DFT results

* a-InGaZnO4 cooled at a rate of 3 × 10¹² K/s, Ga atom (neighbours O at 1.82, 1.83, 1.84 and 1.86 Å; nearest metal Ga at 3.04 Å; 2.51 Å from the defect) at interstitial H (charge 0; as H on metal; nearest metals Zn at 1.7 Å, In at 2.4 Å, Ga at 2.5 Å, Ga at 2.6 Å and In at 3.0 Å): HSE06 on r²SCAN geometries (remark: a learned potential made the glass; this method's Ga and In couplings were 30 to 70% too small in two measured radicals; the isotropic part lacks core polarization; this form is never the stable one in HSE06) a_iso for ⁶⁹Ga -23.2 MHz, smallest-magnitude principal value of the ⁶⁹Ga hyperfine tensor -23.0 MHz, ⁶⁹Ga hyperfine tensor eigenvalue of second-largest magnitude -23.3 MHz, largest-magnitude principal component of the gallium-69 hyperfine interaction -23.4 MHz
* the reaction CH3N(C)CH2CH2N(CH2)CH3* → CH3N(C)CH2CH2N(CH)CH3* + H* on Al/Co-terminated CoAl(110): harmonic transition-state theory on optB88-vdW//rev-vdW-DF2 (remark: the same calculation in rev-vdW-DF2 missed its lab check on barriers) log10 of the forward rate coefficient in s⁻¹ at 200 °C 11.3, log10 of the forward rate coefficient in s⁻¹ at 300 °C 11.7, log10 of the forward rate coefficient in s⁻¹ at 400 °C 11.9, log10(k_rev/s⁻¹) at 300 °C, per site at unit coverages 7.2
* Ni self-interstitial migration along the CsCl-type NiAl Σ3[1-10](111) STGB: DFT-PBEsol (remark: not checked against measurements) E_seg relative to the same defect in bulk NiAl (negative = bound) -3.53 eV
* an isolated pair of neutral Ga and Au atoms, lowest electronic state found, classical scattering by the repulsive part of the potential, Ga striking Au at rest, by laboratory energy: scalar-relativistic r²SCAN (remark: not checked against measurements) nuclear stopping cross section at 135 eV 246 eV Å², nuclear stopping cross section at 406 eV 480 eV Å², nuclear stopping cross section at 1354 eV 901 eV Å², nuclear stopping cross section at 4062 eV 1510 eV Å²
* zinc-blende InP (F-43m), Ru on In's site, with the pure elements as reservoirs: rev-vdW-DF2 with HSE06 band edges (remark: not checked against measurements) ΔHf (EF = E_VBM + Eg/2) 1.44 eV, lowest-formation-energy charge state at midgap 1 e
* gaseous WClBr3⁺, doublet, cation of: tribromochlorotungsten: ωB97X-D3(BJ) interatomic distance d(W-Cl) 2.179 Å, center–ligand internuclear distance R(W–Br) 2.314 Å, smallest angle subtended at tungsten by two bonded bromine atoms 107 deg, largest angle subtended at W by two Br atoms 112 deg, Br-W-Cl bond angle (min.) 107 deg, ∠(Br–W–Cl)_max 116 deg
* dimer-reconstructed Si(100)-(2×1) surface with each dimer atom capped by one H, etch step (*Si)2SiF2 + HF(g) + NH3(g) → (*Si)SiF3 + *SiH + NH3(g) (HF breaking the Si-Si back bond, with NH3 as the proton's relay; once the site has reacted with 1 HF), periodic surface cell, 1.18 nm² in area: transition-state theory on ωB97M-V//r²SCAN+rVV10 with a CCSD(T) cluster correction (remark: r2SCAN+rVV10 missed its lab check on barriers) common logarithm of the elementary-step rate constant in s⁻¹ at 25 °C, referenced to the adsorbed state 1.3, common logarithm of the elementary-step rate constant in s⁻¹ at 250 °C, referenced to the adsorbed state 5.8, common logarithm of the elementary-step rate constant in s⁻¹ at 600 °C, referenced to the adsorbed state 8.2
* shorted thin-film capacitor of wurtzite-structured AlN(0001) with Ti-terminated TiN(111) as top and bottom electrodes, 16-cation-layer monodomain film, abrupt interfaces, NaCl-type TiN strained to match: PBEsol with a finer k-mesh on r²SCAN+rVV10 geometries (remark: the same calculation in HSE06 missed its lab check; sensitive to spin) conduction-band offset from the electrode Fermi level (P away from the interface) 1.81 eV, electron barrier Φe at the interface with positive bound polarization charge 2.10 eV, hole Schottky barrier height with polarization pointing away from the interface 2.41 eV, hole SBH at the interface on the head side of the polarization vector 2.13 eV